First-principles data

[PBEsol+DMFT] Mn2FeZn (space group P4/mmm): maximum long-time d-shell magnetic moment in the paramagnetic phase = 2.534 μ_B, largest instantaneous d-shell magnetic moment = 2.990 μ_B
[PBEsol+DMFT] CoAl (space group P213): maximum long-time d-shell magnetic moment in the paramagnetic phase = 0.224 μ_B, largest instantaneous d-shell magnetic moment = 1.350 μ_B
[PBEsol+DMFT] CoSn4 (space group Ccce): maximum long-time d-shell magnetic moment in the paramagnetic phase = 0.098 μ_B, largest instantaneous d-shell magnetic moment = 1.353 μ_B, quasiparticle mass renormalization = 1.141
[PBEsol+DMFT] TaCuCo4 (space group F-43m): maximum long-time d-shell magnetic moment in the paramagnetic phase = 0.412 μ_B, largest instantaneous d-shell magnetic moment = 1.492 μ_B, quasiparticle mass renormalization = 1.674
[PBEsol+DMFT] TaTiC (space group Cm): maximum long-time d-shell magnetic moment in the paramagnetic phase = 0.128 μ_B, largest instantaneous d-shell magnetic moment = 1.563 μ_B, quasiparticle mass renormalization = 1.091
[PBEsol+DMFT] VMnIrPt (space group Pmmm): maximum long-time d-shell magnetic moment in the paramagnetic phase = 1.782 μ_B, largest instantaneous d-shell magnetic moment = 2.624 μ_B, quasiparticle mass renormalization = 3.108
[PBEsol+DMFT] InFeB2O6 (space group R-3), uniaxial [11-20] strain of +2% (remark: not the ground state): maximum long-time d-shell magnetic moment in the paramagnetic phase = 4.741 μ_B, largest instantaneous d-shell magnetic moment = 4.764 μ_B
[PBEsol+DMFT] Fe3GaSi2 (space group P6/mmm), +1.6% (0001) biaxial strain, out-of-plane dimension fixed: maximum long-time d-shell magnetic moment in the paramagnetic phase = 1.121 μ_B, largest instantaneous d-shell magnetic moment = 1.958 μ_B, quasiparticle mass renormalization = 2.873